compound & system & theory & remark & result \\
\hline
hydroxylated monoclinic ZrO2(001), with 7.5 bridging OH per nm² & reaction O-HfCl3* + H2O → O-HfCl2(OH)* + HCl (co-reactant's ligand exchange; following O-H* + HfCl4 → O-HfCl3* + HCl; the grafted Hf is bonded to two O and one OH of the surface), 1.07 nm² cell & transition-state theory on rev-vdW-DF2//r2SCAN+rVV10 & r2SCAN+rVV10 missed its lab check on barriers; a higher saddle may lie on the way; a lower path may exist; other bonds change too; the barrier may be largely the molecule's release from another site; the products lie above the transition state & log10 of the rate constant of crossing the barrier in s⁻¹ (from the adsorbed state, 400 °C) 5.4 \\
monoclinic hafnium dioxide & interstitial iridium atom, M_tot = 1 μ_B at q = 0, M_tot = 0 μ_B at q = -1, metastable state at q = 0 & DD-r2SCAN & one charge is never the lowest (negative U); the host also self-traps holes; such barriers missed their lab check, and real ones can be far lower & Marcus capture barrier (hole capture at charge -1) 1.74 eV \\
second intermediate in the aqueous cleavage of the Si-O bond of Si(OSiH3)2(NH2)-OSiH3 (a cluster model of silicon oxynitride) by HF & 3 further explicit waters, etchant at 1 mol/L, associative path; at this point: adduct & B3LYP-D4/C-PCM & - & Si-O distance (bond to the leaving group) 1.740 Å; Si-F distance (new bond) 1.694 Å; angle between the new bond and the bond to the leaving group 90 degrees \\
La-doped wurtzite AlN with La on 33.3% of cation sites & (0001) thin film under -3% biaxial strain, one quasirandom Al₃₂La₁₆N₄₈ supercell, monodomain state & LDA & not checked against measurements; functionals disagree widely & piezoelectric constant e33 0.68 C/m² \\
polar orthorhombic (Pca21) Hf₀.₅Zr₀.₅O₂ with Y on 6.25% of the cation sites and compensating vacancies on 1.56% of the O sites & on a (111) polar-phase template at +3% epitaxial strain, in its own energetically favored orientation, one Hf₁₅Zr₁₅Y₂O₆₃ quasirandom configuration & LDA & not checked against measurements & shortest edge of the pseudocubic cell 5.078 Å; middle edge of the pseudocubic cell 5.089 Å; longest edge of the pseudocubic cell 5.260 Å \\
H_i in a-InGaZnO₄ (quench rate 270 K/ps) & mean across sites & DD-PBE0 & a learned potential made the glass; not checked against measurements; in r2SCAN it would probably ionise first at some sites & lowest single-hop barrier (charge -1, H moves among the metals) 0.85 eV \\
monoclinic HfO₂(010) slab contacted on both sides by TiN(001), with a surplus of 3.7 O atoms nm⁻² & Hf atom (bonded to 6 O at 2.06 to 2.19 Å; 2.6 Å from the defect's centre; 2.9 Å into the monoclinic HfO2(010) from the electrode's outer plane) at interstitial H (2.2 Å into the monoclinic HfO2(010) from the electrode's outer plane) in a stack & PBEsol ΔSCF on r2SCAN geometries & atoms' shifts narrowly missed their lab check; one small model of the interface; the frozen core made Hf's shifts 21% too large in test molecules & core-level Hf 4f binding-energy shift (relative to the same atom without the defect) 0.33 eV; initial-state part of the Hf 4f shift (relative to the same atom without the defect) 0.36 eV; final-state (screening) part of the Hf 4f shift (relative to the same atom without the defect) -0.03 eV \\
the reaction NH3* + F* → NH2* + HF* on Mo/N-terminated β-Mo2N(001) & - & RPBE//rev-vdW-DF2 & the program warned about an electronic state; a lower minimum lies just before the saddle & activation barrier from the separately adsorbed reactants 1.39 eV \\
Si on the Zn site at the 180° domain boundary on the (213̄0) plane in wurtzite ZnO & an IDB* broken by a kink at every 2.5 cells, which steps forward by shifting these kinks along, carrying one defect of charge +2 on every 89 Å² of wall & r2SCAN+rVV10 & not checked against measurements; uncorrected for its images' field, which can attract the wall & binding energy to the wall (positive if they attract) 0.185 eV; size of its energy difference between the two domains 0.000 eV \\
Al-on-Mo substitutional defect at a C11b MoSi₂ (112)/[11̄0] symmetric tilt boundary & with 1.22 solute atoms per square nanometre & RPBE & not checked against measurements & segregation energy from the same sort of site in bulk MoSi2 (negative if bound) (most stable site) -1.42 eV \\
gas-phase dissociation TaEtCl2⁺ (rearranged) → TaCl2 + C2H5⁺ & - & ωB97M-V//ωB97X-D3(BJ) & not checked against measurements; a ground state's spin is unsure & dissociation energy at 0 K 4.25 eV \\
bare tungsten(110) & reaction HfCp2Cl2 → C10H9Cl2Hf* + H* (by C-H scission; HfCp2Cl2 = dichlorobis(cyclopentadienyl)hafnium) at a full inhibitor layer of butanethiol (bound by BuSH → C4H9* + S* + ½ H2; 2.7 per nm²), 1.48 nm² slab cell, gas phase at 10 Pa & transition-state theory on optB88-vdW//r2SCAN+rVV10 & not checked against measurements; the inhibitors move aside, over an unknown barrier; with estimated vibrations & Arrhenius activation energy of the reaction from the adsorbed state (250 °C) 1.57 eV; log10 of the rate constant of the reaction from the adsorbed state in s⁻¹ (250 °C) -3.1; log10 of the reverse rate constant in s⁻¹ (250 °C) 6.4; log10 of the reaction probability per collision (250 °C) -11.8 \\